First-principles data

| crystal | case | method | remark | result |
|---|---|---|---|---|
| Zr(NMe2)4 adsorbed on dried amorphous SiO2, with strained, exposed Si and 1.4 free OH per nm² | molecular adsorption, coverage 0.69 nm⁻² | r2SCAN+rVV10 | one small patch, and a learned potential made the glass; the surface is metastable, as it has a lower form | shortest bond from adsorbate Zr to surface O 2.07 angstrom; shortest bond from adsorbate N to surface Si 1.84 angstrom; maximum adsorption-induced Zr–N bond length change 0.355 angstrom; maximum adsorption-induced C–N bond length change 0.039 angstrom; maximum adsorption-induced C–H bond length change -0.015 angstrom |
| Zr(NMe2)4 adsorbed on bare rutile TiO2(110) | molecular adsorption, coverage 0.87 nm⁻² | r2SCAN+rVV10 | partly dissociated, with a bond stretched by over 18%; the gap nearly closes, so it's sensitive to the cell and method; at best metastable, as a reacted form is lower in r2SCAN+rVV10 | shortest bond from adsorbate Zr to surface O 2.20 angstrom; shortest bond from adsorbate N to surface Ti 2.09 angstrom; maximum adsorption-induced Zr–N bond length change 0.398 angstrom; maximum adsorption-induced C–N bond length change 0.037 angstrom; maximum adsorption-induced C–H bond length change -0.022 angstrom |